C impurity at the bcc W Σ5 (210)[001] symmetric tilt GB, solute coverage of 1.11 nm⁻²; r2SCAN meta-GGA (remark: this method missed its lab check); most negative segregation energy among the sites, from the most stable site in bulk W (negative = attractive): -2.87 eV